Simulation summary

monoclinic CdTe$_3$Zn$_2$ (space group Cc), temperature: 600, bands: hse06, carriers: holes, doping: 19; perturbation theory (r2SCAN); high-frequency dielectric constant used as input to AMSET 7.8
cubic As$_2$BaCe (space group Fd$\bar{3}$m), temperature: 600, bands: hse06, carriers: holes, doping: 19; perturbation theory (r2SCAN); high-frequency dielectric constant used as input to AMSET 14.3
monoclinic BaS$_6$Sn$_5$ (space group P2$_1$), temperature: 600, bands: hse06, carriers: holes, doping: 19; perturbation theory (r2SCAN); high-frequency dielectric constant used as input to AMSET 10.5
triclinic AsSb$_9$SiZn$_{11}$ (space group P1), temperature: 600, bands: hse06, carriers: holes, doping: 19; perturbation theory (r2SCAN); high-frequency dielectric constant used as input to AMSET 24.3
schafarzikite-type zinc antimonite, temperature: 900, bands: hse06, carriers: electrons, doping: 19; perturbation theory (r2SCAN); high-frequency dielectric constant used as input to AMSET 4.5
CdP (space group Pbca), temperature: 900, bands: hse06, carriers: electrons, doping: 19; perturbation theory (r2SCAN); high-frequency dielectric constant used as input to AMSET 13.7
rhombohedral Cu$_4$Se$_3$TeTi (space group R3m), temperature: 300, bands: hse06, carriers: electrons, doping: 19; perturbation theory (r2SCAN); high-frequency dielectric constant used as input to AMSET 10.1
cubic FeGeW (space group F$\bar{4}$3m), temperature: 900, bands: hse06, carriers: holes, doping: 19; perturbation theory (r2SCAN); high-frequency dielectric constant used as input to AMSET 25.7
hexagonal KSbSn (space group P6$_3$mc), temperature: 600, bands: hse06, carriers: electrons, doping: 19; perturbation theory (r2SCAN); high-frequency dielectric constant used as input to AMSET 9.8
monoclinic GeS$_2$Sn (space group P2$_1$/m), temperature: 600, bands: hse06, carriers: electrons, doping: 19; perturbation theory (r2SCAN); high-frequency dielectric constant used as input to AMSET 11.6
monoclinic SeTe$_5$ (space group P2/c), temperature: 300, bands: hse06, carriers: holes, doping: 19; perturbation theory (r2SCAN); high-frequency dielectric constant used as input to AMSET 12.3
Pb3Te2Se (space group P-3m1), temperature: 900, bands: hse06, carriers: electrons, doping: 19; perturbation theory (r2SCAN); high-frequency dielectric constant used as input to AMSET 21.4
tetragonal BeSb$_4$Zn (space group P4$_1$), temperature: 600, bands: hse06, carriers: electrons, doping: 19; perturbation theory (r2SCAN); high-frequency dielectric constant used as input to AMSET 12.5
CsKSn2Sb2 (space group P3m1), temperature: 300, bands: hse06, carriers: electrons, doping: 19; perturbation theory (r2SCAN); high-frequency dielectric constant used as input to AMSET 9.9
Hg2Ni3O8 (space group C2/m), temperature: 600, bands: hse06, carriers: holes, doping: 19; perturbation theory (r2SCAN+U); high-frequency dielectric constant used as input to AMSET 10.5
orthorhombic S$_4$Sn$_5$Te (space group Cmc2$_1$), temperature: 600, bands: hse06, carriers: holes, doping: 19; perturbation theory (r2SCAN); high-frequency dielectric constant used as input to AMSET 11.2
LiBiTe2 (space group R-3m), temperature: 300, bands: hse06, carriers: holes, doping: 19; perturbation theory (r2SCAN); high-frequency dielectric constant used as input to AMSET 14.1
tetragonal silver gallium telluride (space group I$\bar{4}$2d), temperature: 600, bands: hse06, carriers: holes, doping: 19; perturbation theory (r2SCAN); high-frequency dielectric constant used as input to AMSET 9.9
kesterite Ag$_2$GeS$_4$Zn; perturbation theory (r2SCAN); high-frequency dielectric constant used as input to AMSET 6.5
AcP (space group Fm-3m), temperature: 900, bands: hse06, carriers: electrons, doping: 19; perturbation theory (r2SCAN); high-frequency dielectric constant used as input to AMSET 13.1
TlCuO (space group I4/m); perturbation theory (r2SCAN+U); high-frequency dielectric constant used as input to AMSET 7.0
rhombohedral GeI$_2$La$_2$ (space group R$\bar{3}$m), temperature: 900, bands: hse06, carriers: electrons, doping: 19; perturbation theory (r2SCAN); high-frequency dielectric constant used as input to AMSET 10.2
monoclinic Bi$_4$Pb$_7$Se$_2$Te$_{11}$ (space group C2/m); perturbation theory (r2SCAN); high-frequency dielectric constant used as input to AMSET 21.7
monoclinic SSe$_2$ (space group P2$_1$/c), temperature: 900, bands: hse06, carriers: electrons, doping: 19; perturbation theory (r2SCAN); high-frequency dielectric constant used as input to AMSET 6.5